Simulation summary

- HfZrO4 (Pc), Fe on Hf's site, net spin 5 μB at charge +1 and 6 μB at charge 0: DD-r2SCAN (remark: the same atoms are lower as another defect; the spin is unsure; such values missed their lab check) vertical emission energy for recombination of a conduction band electron with the defect in charge state +1 4.20 eV
- diamond (C), Al–vacancy pair (Al_C–V_C), spin state with total moment 0 μB for defect charge +1 and 1 μB for defect charge 0: HISS (remark: such values missed their lab check) vertical emission energy for recombination of a conduction band electron with the defect in charge state +1 4.87 eV, vertical optical transition energy for electron ionization at q = 0 5.41 eV, classical (Franck-Condon) emission energy for radiative hole capture at charge 0 0.61 eV, vertical absorption energy for exciting a valence band electron to the defect at charge +1 1.14 eV
- cubic In2O3, Cd atom occupying an In lattice site (Cd_In), 6-fold O-coordinated In site, mean distance 2.19 Å, total magnetic moment 2 μB for q = +1 and 1 μB for q = 0: DFT (r2SCAN) (remark: the same atoms are lower as another defect; such energies were too low in their lab check) vertical emission energy for recombination of a conduction band electron with the defect in charge state +1 1.28 eV
- Si, Al–Pt complex (Al_Si–Pt_Si), spin state with total moment 1 μB for defect charge 0 and 0 μB for defect charge -1: DFT (r2SCAN) (remark: the spin is unsure; such energies were too low in their lab check) vertical emission energy for recombination of a conduction band electron with the defect in charge state 0 0.13 eV, vertical optical transition energy for electron ionization at q = -1 0.40 eV, classical (Franck-Condon) emission energy for radiative hole capture at charge -1 0.37 eV, vertical absorption energy for exciting a valence band electron to the defect at charge 0 0.64 eV